Task: estimate the DFT-PBE result for GaCu3 (P63/mmc).
Answer: a-axis length 5.258 Å and length of lattice vector c 4.251 Å

Q: What does DFT (LDA) give for the (100) surface of Al4YN5 (C2/m) (13.0 Å thin film)?
A: The E_vac − E_CBM is 5.42 eV.

Task: estimate the DFT-PBEsol result for YHg (Pm-3m).
Answer: DOS near EF (about ±0.4 eV) 0.954 states/eV per atom

Task: estimate the HSE06@PBE result for the (11-20) surface of Cd2CaAs2 (P-3m1) (8.9 Å thin film).
Answer: E_vac − E_CBM 3.68 eV